Computed values

MnAu$_{2}$Sn$_{6}$(0 0 1) surface (Immm, no. 71), 14.3 Å film / optB88-vdW (remark: doubtful) / density of states within about 0.2 eV of the Fermi level: 0.479 states/eV per atom
Ni$_{2}$AgAl$_{3}$(1 1 0) surface (P4/mmm, no. 123), 10.2 Å film / DFT (LDA) (remark: doubtful) / density of states within about 0.2 eV of the Fermi level: 0.408 states/eV per atom
Ca$_{2}$Cu$_{2}$Sn(0 1 0) surface (C2/c, no. 15), 11.2 Å film / hybrid DFT (HSE06) / density of states within about 0.2 eV of the Fermi level: 0.260 states/eV per atom
holmium dodecaboride(0 0 1) surface (Fm$\bar{3}$m, no. 225), 3.7 Å film / hybrid DFT (HSE06) (remark: doubtful) / density of states within about 0.2 eV of the Fermi level: 0.179 states/eV per atom / spin polarisation near the Fermi level: -26.96 %
Co$_{3}$Ni$_{2}$(10$\bar{1}$1) surface (R$\bar{3}$m, no. 166), 8.5 Å film / GAM / density of states within about 0.2 eV of the Fermi level: 1.189 states/eV per atom / spin polarisation near the Fermi level: -76.09 % / largest spin moment on one atom: 1.915 μB
Ni$_{2}$GaS$_{3}$(0 1 0) surface (Cc, no. 9), 16.2 Å film / HISS / density of states within about 0.2 eV of the Fermi level: 0.160 states/eV per atom
MoCo5 (P-62m), (10-10) surface, 11.3 Å film / vdW-DF2 / density of states within about 0.2 eV of the Fermi level: 1.391 states/eV per atom / spin polarisation near the Fermi level: -36.40 % / largest spin moment on one atom: 1.393 μB
HgSbAs (P3m1), (11-20) surface, 21.8 Å film / BEEF-vdW / density of states within about 0.2 eV of the Fermi level: 0.198 states/eV per atom